DFT results

r2SCAN+rVV10 gives a surface N atom (bonded to 3 Si; 3.6 Å below the adsorbate-free surface's top heavy atom) beside intact adsorbed BuNH2 on amorphous Si3N4 (NH2: 4.3 nm⁻², NH: 4.3 nm⁻²) (surface coverage 0.86 nm⁻²) (remark: one small patch, and a learned potential made the glass; the surface is metastable, as it has a lower form; a bond of the surface opens) a smallest bond length d(N–Si) of 1.74 angstrom and a longest N–Si bond of 1.81 angstrom.